cubic Al (111)/InSe (0001) [P6_3/mmc] junction, fit 2 by r2SCAN+rVV10 (remark: this method failed a lab check: work of separation) -> interface separation energy 0.361 J m⁻²
orthorhombic AgCd2GaS4 (010)/rhombohedral RbErS2 (0001) junction by r2SCAN+rVV10 -> interface separation energy 0.323 J m⁻², d_min (film–substrate) 3.49 Å, interfacial dipole 2.68 eV
cubic NaF (100)/cubic GaN (110) junction, fit 2 by r2SCAN+rVV10 -> interface separation energy 0.484 J m⁻², d_min (film–substrate) 1.97 Å, interfacial dipole -1.64 eV
tetragonal PdS (101)/tetragonal HfSiO4 (101) junction, fit 2 by r2SCAN+rVV10 -> interface separation energy 0.952 J m⁻², d_min (film–substrate) 2.08 Å, interfacial dipole 0.0224 eV
Pbam Ca2SnO4(010) on I41/amd ZrSiO4(110), fit 2 by r2SCAN+rVV10 -> interface separation energy 1.19 J m⁻², d_min (film–substrate) 2.07 Å, interfacial dipole -2.85 eV
cubic Pt (111)/rhombohedral TeO3 (0001) junction by r2SCAN+rVV10 (remark: this method failed a lab check: work of separation) -> interface separation energy 2.40 J m⁻²
hexagonal MoP (10-10)/cubic Si (111) junction by r2SCAN+rVV10 (remark: this method failed a lab check: work of separation) -> interface separation energy 2.44 J m⁻²
orthorhombic IrGe (101)/cubic Ge (111) junction by r2SCAN+rVV10 (remark: this method failed a lab check: work of separation) -> interface separation energy 2.21 J m⁻²
tetragonal HfH2 (101)/tetragonal AgInTe2 (001) junction by r2SCAN+rVV10 (remark: this method failed a lab check: work of separation) -> interface separation energy 1.46 J m⁻²
orthorhombic FeP2 (010)/tetragonal CuInSe2 (101) junction by r2SCAN+rVV10 -> interface separation energy 0.787 J m⁻², d_min (film–substrate) 2.23 Å, interfacial dipole 0.325 eV
tetragonal LaCuOS (001)/tetragonal BaZrN2 (001) junction by r2SCAN+rVV10 -> interface separation energy 2.18 J m⁻², d_min (film–substrate) 1.92 Å, interfacial dipole 2.57 eV
cubic ZrOS (100)/tetragonal SrTiN2 (001) junction by r2SCAN+rVV10 -> interface separation energy 2.09 J m⁻², d_min (film–substrate) 2.14 Å, interfacial dipole 1.11 eV
W (110) [Im-3m]/hexagonal ScTe (10-10) junction by r2SCAN+rVV10 -> interface separation energy 1.48 J m⁻², d_min (film–substrate) 2.70 Å, contact potential difference Φ(W) − Φ(ScTe) 1.37 eV
hexagonal Zr2InN (0001)/cubic ScB12 (111) junction by r2SCAN+rVV10 -> interface separation energy 6.03 J m⁻², d_min (film–substrate) 2.23 Å, contact potential difference Φ(Zr2InN) − Φ(ScB12) -1.39 eV
monoclinic Ca3WO6 (010)/cubic ErNiSb (110) junction by r2SCAN+rVV10 -> interface separation energy 1.38 J m⁻², d_min (film–substrate) 2.13 Å, interfacial dipole -0.495 eV
Fm-3m Pd(100) on P63mc GaN(10-10) by r2SCAN+rVV10 (remark: this method failed a lab check: work of separation) -> interface separation energy 2.71 J m⁻²
hexagonal VB2 (10-11)/orthorhombic NiSi (001) junction, fit 2 by r2SCAN+rVV10 -> interface separation energy 2.93 J m⁻², d_min (film–substrate) 2.00 Å, contact potential difference Φ(VB2) − Φ(NiSi) 0.0947 eV
hexagonal VP (10-10)/cubic K3AuO (110) junction by r2SCAN+rVV10 (remark: this method failed a lab check: work of separation) -> interface separation energy 0.454 J m⁻²
tetragonal PbTiO3 (100)/tetragonal InGaP2 (100) [zincblende (110)] junction by r2SCAN+rVV10 -> interface separation energy 0.801 J m⁻², d_min (film–substrate) 2.20 Å, interfacial dipole -0.308 eV
tetragonal FePd (001)/cubic Au (100) junction by r2SCAN+rVV10 -> interface separation energy 3.76 J m⁻², d_min (film–substrate) 2.57 Å, contact potential difference Φ(FePd) − Φ(Au) -0.523 eV
monoclinic Ga2Se3 (010)/tetragonal CuInS2 (110) junction by r2SCAN+rVV10 -> interface separation energy 1.17 J m⁻², d_min (film–substrate) 2.29 Å, interfacial dipole -0.448 eV
cubic GaP (110)/cubic La2Zr2O7 (110) junction by r2SCAN+rVV10 -> interface separation energy 0.888 J m⁻², d_min (film–substrate) 1.92 Å, interfacial dipole 1.79 eV
tetragonal HfO2 (100)/orthorhombic YF3 (010) junction by r2SCAN+rVV10 -> interface separation energy 1.34 J m⁻², d_min (film–substrate) 2.04 Å, interfacial dipole -1.30 eV
orthorhombic ZrSi2 (021)/hexagonal Ti5Si3 (10-11) junction by r2SCAN+rVV10 -> interface separation energy 3.26 J m⁻², d_min (film–substrate) 2.24 Å, contact potential difference Φ(ZrSi2) − Φ(Ti5Si3) 1.33 eV
rhombohedral Pt2Te3 (0001)/orthorhombic W2C (101) junction by r2SCAN+rVV10 -> interface separation energy 1.99 J m⁻², d_min (film–substrate) 2.62 Å, contact potential difference Φ(Pt2Te3) − Φ(W2C) 0.431 eV
TiN (001)/Al-terminated Ti2AlC (0001) (211 MAX structure) stack by r2SCAN+rVV10 -> work of interfacial separation per unit area 1.48 J m⁻², work of adhesion (capped at twice the metal surface energy) 1.48 J m⁻², equilibrium wetting angle θeq 99.9 °, interfacial distance 2.18 Å
hexagonal YB2 (11-20)/cubic BaMoO3 (110) junction, fit 2 by r2SCAN+rVV10 -> interface separation energy 3.10 J m⁻², d_min (film–substrate) 1.46 Å, contact potential difference Φ(YB2) − Φ(BaMoO3) -0.438 eV
monoclinic MoO2 (010)/cubic HfO2 (111) junction by r2SCAN+rVV10 (remark: this method failed a lab check: work of separation) -> interface separation energy 1.01 J m⁻²
tetragonal HfSiS (001)/cubic Si (100) junction by r2SCAN+rVV10 (remark: this method failed a lab check: work of separation) -> interface separation energy 0.764 J m⁻²
cubic Ca (111)/orthorhombic InVO4 (112) junction, fit 3 by r2SCAN+rVV10 (remark: this method failed a lab check: work of separation) -> interface separation energy 3.27 J m⁻²
tetragonal FePt (001)/cubic TiN (100) junction by r2SCAN+rVV10 -> interface separation energy 2.43 J m⁻², d_min (film–substrate) 1.97 Å, contact potential difference Φ(FePt) − Φ(TiN) 1.81 eV
tetragonal CuGaS2 (110)/monoclinic Lu2WO6 (001) junction by r2SCAN+rVV10 -> interface separation energy 1.31 J m⁻², d_min (film–substrate) 1.82 Å, interfacial dipole 0.930 eV